With HSE06 on r2SCAN geometries, we obtain for a Zn atom (bonded to 6 O; 3.81 Å from the defect) at an O vacancy (charge 0; the missing O was bonded to 1 In and 3 Zn; nearest metals In at 1.9 Å, Zn at 2.0 Å, Zn at 2.3 Å, Zn at 2.4 Å and In at 2.9 Å) in amorphous ternary oxide containing indium and zinc in a mole ratio of 1 to 1 (remark: such values missed their lab check; a learned potential made the glass; it may ionize in a larger cell) a ⁶⁷Zn NQCC (C_Q) of 8.4 MHz.

With r2SCAN+rVV10, we obtain for a shorted capacitor of polar (Pca21) Hf0.5Zr0.5O2 (001) between O-ended IrO2(100) electrodes (8 cation planes thick, ordered alloy, rutile IrO2 strained to fit the film, abrupt single-domain model, polarization counted from cubic fluorite, with 1/2 O added and 1/2 H added for each outermost cation at its top interface, polarized away from the top interface, planes counted from the interface that the polarization points away from) (remark: not checked against measurements) a layer-resolved out-of-plane cation–anion polar shift (cation layer 1) of -0.09 Å, a layer-resolved out-of-plane cation–anion polar shift (cation layer 2) of 0.19 Å, a layer-resolved out-of-plane cation–anion polar shift (cation layer 3) of 0.17 Å, a layer-resolved out-of-plane cation–anion polar shift (cation layer 4) of 0.19 Å, a layer-resolved out-of-plane cation–anion polar shift (cation layer 5) of 0.19 Å and a layer-resolved out-of-plane cation–anion polar shift (cation layer 6) of 0.18 Å.

With rev-vdW-DF2, we obtain for an ordered monolayer of the thiol C12H10S (R-SH → RS* + ½ H2, R = biphenyl-4-yl) on pristine (0001) facet of Co (packing density 4.76 molecules/nm², 2 per supercell) (remark: this kind of calculation missed its lab check; such changes were mostly too negative) a Φ_coated − Φ_uncoated of -1.84 eV.

With TASK, we obtain for a Si vacancy near the SiO2/relaxed Si0.5Ge0.5(001) interface (4.9 angstroms inside the Si0.5Ge0.5 from interface 2, at a site with 2 Ge and 2 Si bonds) (remark: one site in one model; one charge is only metastable; the defect moves or rebonds away from this site; a nearby site is lower; a lower state of another sort isn't counted; its rebonding leaves an atom further out short of a bond; the same calculation in HSE06 missed its lab check) a -1/-2 trap level above the Si0.5Ge0.5 valence band edge of -0.31 eV.